DFT results

At the PBEsol ΔSCF on r2SCAN+rVV10 geometries level, an N atom (in C8H21N3Ta; bonded to C and Ta) of the adsorbed product of the step N-Ta(NtBu)(NEt2)2* + NH3 → N-Ta(NtBu)(NH2)(NEt2)* + HNEt2 (earlier: Ta(NtBu)(NEt2)3 binds at N-H and loses NEt2 as HNEt2) on β-Si3N4(0001) (6.0 NH2/nm², 6.0 NH/nm²) (at a coverage of 0.67/nm²) (remark: not checked against measurements; the product may have lower forms) shows a core-level N 1s binding-energy shift (relative to N bonded to C and Ta in gaseous Ta(NtBu)(NEt2)3) of -0.71 eV.

According to PBEsol ΔSCF on r2SCAN+rVV10 geometries, an N atom (in C8H19N2Ta; bonded to 2 C and Ta) of the adsorbed product of the step O-H* + O-Ta(NtBu)(NEt2)2* → (O)2Ta(NtBu)(NEt2)* + HNEt2 (earlier: Ta(NtBu)(NEt2)3 binds at O-H and loses NEt2 as HNEt2) on non-crystalline Ta2O5 carrying 4.7 OH per nm² of surface (at a coverage of 0.79/nm²) (remark: not checked against measurements; one small patch, and a learned potential made the glass; the surface is metastable, as it has a lower form; the product may have lower forms) has a core-level N 1s binding-energy shift relative to N bonded to 2 C and Ta in gaseous Ta(NtBu)(NEt2)3 of -0.39 eV.

According to PBEsol ΔSCF on r2SCAN+rVV10 geometries, an N atom (in C4H13N2Si; bonded to 2 C and Si; one of 2 alike) of the adsorbed product of the step Ge-H* + SiH(NMe2)3 → Ge-SiH(NMe2)2* + HNMe2 on Ge(100)-(2×1), with one H on each dimer atom (coverage 0.78 per nm²) (remark: not checked against measurements; the product may have lower forms) has a N 1s core-level shift (CLS) referenced to N with 2 C and one Si as bonded neighbors in the free tris(dimethylamino)silane (3DMAS) molecule of -0.92 eV.

At the PBEsol ΔSCF on HSE06 geometries level, an N atom (bonded to 2 Si at 1.73 to 1.74 Å and 1 Ga at 1.88 Å; 0.0 Å from the defect's centre; 1.1 Å into the amorphous Si3N4 from the interface at the metal face (0001) of Al0.25Ga0.75N) at an N dangling bond (backed by two Si and one Ga) (charge -1; 1.1 Å into the amorphous Si3N4 from the interface at the metal face (0001) of Al0.25Ga0.75N) in a stack of Si3N4 on the polar faces of Al0.25Ga0.75N (remark: atoms' shifts narrowly missed their lab check; one small model of the interface; includes this model's interface dipole) shows a N 1s XPS chemical shift relative to the average binding energy inside defect-free Al0.25Ga0.75N of -1.44 eV, a N 1s initial-state shift with respect to the average binding energy in the interior of the Al0.25Ga0.75N without the defect of -1.87 eV and a contribution of final-state effects to the nitrogen 1s XPS peak shift from the mean position inside the Al0.25Ga0.75N without the defect of 0.43 eV.

At the PBEsol ΔSCF on HSE06 geometries level, an N atom (bonded to 1 Si at 1.76 Å and 3 Ga at 1.98 to 2.04 Å; bonded to the added Si; 1.4 Å into the GaN from the interface at the Ga face (0001) of GaN) at a Ga dangling bond (backed by three N) with Si in place of the Ga (charge +1; spin moment 1 μB; 0.9 Å into the GaN from the interface at the Ga face (0001) of GaN) in a stack of SiO2 on polar GaN surfaces (remark: atoms' shifts narrowly missed their lab check; one small model of the interface; the mean of any spin-split line) shows a N 1s BE shift vs. the same atom without the defect of 0.95 eV.

At the PBEsol ΔSCF on HSE06 geometries level, an N atom (bonded to 3 Si at 1.75 to 1.76 Å; 4.8 Å from the defect's centre; 5.0 Å into the amorphous Si3N4 from the other interface) at an N vacancy (charge -3; 6.2 Å into the amorphous Si3N4 from the interface) in a stack of SiO2 on Si3N4 (remark: atoms' shifts narrowly missed their lab check; one small model of the interface; not converged with the cell's size) shows a nitrogen 1s binding energy minus its average over the interior of the amorphous Si3N4 lacking the defect of -1.04 eV, a N 1s initial-state shift with respect to the average binding energy in the interior of the amorphous Si3N4 without the defect of -1.01 eV and a screening contribution to the N 1s binding-energy shift with respect to the average inside the a-Si3N4 without the defect of -0.03 eV.

At the r2SCAN ΔSCF on r2SCAN+rVV10 geometries level, an N atom (in C6H18N3Zr; bonded to 2 C and Zr; one of 3 alike) of the adsorbed product of the step N-H* + Zr(NMe2)4 → N-Zr(NMe2)3* + HNMe2 on (101) face of alpha-cristobalite (SiO2) bearing 4.9 NH2 groups per square nanometer (at a coverage of 0.61/nm²) (remark: not checked against measurements; one of several forms of this termination; the surface is metastable, as it has a lower form; the product may have lower forms) shows a change in N 1s binding energy from that of N bonded to 2 C and Zr in tetrakis(dimethylamino)zirconium vapour of -0.99 eV, an initial-state contribution to the N 1s core-level shift relative to N bonded to 2 C and Zr in gas-phase Zr(NMe2)4 of -0.41 eV and a final-state contribution to the N 1s core-level shift vs. N bonded to 2 C and Zr in gas-phase Zr(NMe2)4 of -0.58 eV.

At the HSE06 ΔSCF on r2SCAN+rVV10 geometries level, an N atom (bonded to 2 C and Al; accepting an H bond from O) of intact adsorbed Al(NMe2)3 on non-crystalline HfO2 carrying 6.7 OH per nm² of surface (at a coverage of 0.84/nm²) (remark: not checked against measurements; one small patch, and a learned potential made the glass; at best metastable, as a reacted form is lower) shows a N 1s ΔBE vs. N bonded to 2 C and Al in the gas-phase TDMAA monomer of -0.53 eV.

At the r2SCAN ΔSCF on HSE06 geometries level, an N atom (bonded to 4 Ga at 1.88 to 2.10 Å; 2.5 Å from the defect's centre; 3.6 Å into the GaN from the interface at the Ga face (0001) of GaN) at a Ga vacancy (charge -3; 6.1 Å into the GaN from the interface at the Ga face (0001) of GaN) in a stack of Al2O3 layer on the (0001) surface of GaN (remark: atoms' shifts narrowly missed their lab check; one small model of the interface; the glass has partly ordered; not converged with the cell's size) shows a N 1s BE shift vs. the same atom without the defect of -1.63 eV.

According to HSE06 ΔSCF on r2SCAN+rVV10 geometries, an N atom (bonded to 2 C and W; accepting an H bond from O) of intact adsorbed W(NtBu)2(NMe2)2 on amorphous Al2O3 with 7.2 OH per nm² (coverage 0.45 per nm²) (remark: not checked against measurements; one small patch, and a learned potential made the glass; the surface is metastable, as it has a lower form; at best metastable, as a reacted form is lower) has a shift in N 1s binding energy relative to N bonded to 2 C and W in gaseous BTBMW of -0.53 eV.

According to r2SCAN ΔSCF on r2SCAN+rVV10 geometries, an N atom (bonded to 2 H and C, and to Si of the surface) of intact adsorbed EtNH2 on p(2×2) asymmetric-dimer reconstruction of clean Si(100) (at a coverage of 0.85/nm²) (remark: not checked against measurements) has a core-level N 1s binding-energy shift (relative to N bonded to 2 H and C in gaseous EtNH2) of 1.58 eV, an initial-state part of the N 1s shift (relative to N bonded to 2 H and C in gaseous EtNH2) of 4.16 eV and a final-state (screening) part of the N 1s shift (relative to N bonded to 2 H and C in gaseous EtNH2) of -2.58 eV.

According to r2SCAN ΔSCF on r2SCAN+rVV10 geometries, an N atom (bonded to 2 C and Hf; one of 2 alike) of intact adsorbed Hf(NMe2)4 on hydroxyl-covered anatase TiO2(001) with a terminal OH density of 4.7 × 10¹⁴ cm⁻² (at a coverage of 0.78/nm²) (remark: not checked against measurements; the real surface's full reconstruction is left out; at best metastable, as a reacted form is lower) has a N 1s BE shift from N attached to 2 C and one Hf in TDMAHf vapor of -0.03 eV, a N 1s binding-energy shift excluding final-state relaxation (reference: N bonded to 2 C and Hf in the gas-phase Hf(NMe2)4 precursor) of 1.14 eV and a core-hole screening contribution to the N 1s core-level shift with respect to N bound to 2 C and Hf in gas-phase TDMAH of -1.17 eV.

According to r2SCAN ΔSCF on r2SCAN+rVV10 geometries, an N atom (bonded to 2 C and Si, and to Mo of the surface; one of 2 alike) of intact adsorbed SiH2(NEt2)2 on pristine molybdenum (110) substrate (at a coverage of 0.65/nm²) (remark: not checked against measurements; at best metastable, as a reacted form is lower) has a core-level N 1s binding-energy shift (relative to N bonded to 2 C and Si in gaseous SiH2(NEt2)2, after adding the adsorbate-free surface's work function) of -0.12 eV, an initial-state part of the N 1s shift (relative to N bonded to 2 C and Si in gaseous SiH2(NEt2)2, after adding the adsorbate-free surface's work function) of 2.39 eV and a final-state (screening) part of the N 1s shift (relative to N bonded to 2 C and Si in gaseous SiH2(NEt2)2, after adding the adsorbate-free surface's work function) of -2.51 eV.

According to HSE06 ΔSCF on r2SCAN geometries, the complex formed by Ti replacing Ga and N replacing O (Ti_Ga–N_O) in monoclinic gallium(III) oxide (charge 0, on the O site with 3 Ga at 1.84 to 1.94 Å and the Ga site with 6 O at 1.94 to 2.07 Å, atom: N with 1 Ti at 1.80 Å and 2 Ga at 1.85 Å, part of the defect) (remark: such values missed their lab check) has a N 1s core-level binding energy shift relative to substitutional N on the O site in charge state -1 of 0.52 eV.

According to PBEsol ΔSCF on r2SCAN+rVV10 geometries, an N atom (bonded to 2 C and Hf; N-C 1.45 to 1.46 Å, N-Hf 2.06 Å) of intact adsorbed Hf(NEt2)4 on 0.25 ML O(hcp)/Ru(0001)-(2×2) (at a coverage of 0.57/nm²) (remark: not checked against measurements; a charge-transfer final state, so the main line may lie higher) has a core-level N 1s binding-energy shift (relative to N bonded to 2 C and Hf in gaseous Hf(NEt2)4, after adding the adsorbate-free surface's work function) of -0.14 eV.

According to r2SCAN ΔSCF on r2SCAN+rVV10 geometries, an N atom (in C4H12N2Ti; bonded to 2 C and Ti, and to Ir of the surface) of the adsorbed product of the step Ti(NMe2)3* → Ti(NMe2)2* + NMe2* (earlier: Ti(NMe2)4 dissociates at its bond to NMe2) on pristine iridium (111) substrate (at a coverage of 0.98/nm²) (remark: not checked against measurements; the product may have lower forms) has a N 1s binding energy shift with respect to N bound to 2 C and one Ti in gas-phase TDMAT (work function of the adsorbate-free surface added) of 1.21 eV, an initial-state part of the N 1s shift (relative to N bonded to 2 C and Ti in gaseous Ti(NMe2)4, after adding the adsorbate-free surface's work function) of 3.46 eV and a final-state (screening) part of the N 1s shift (relative to N bonded to 2 C and Ti in gaseous Ti(NMe2)4, after adding the adsorbate-free surface's work function) of -2.25 eV.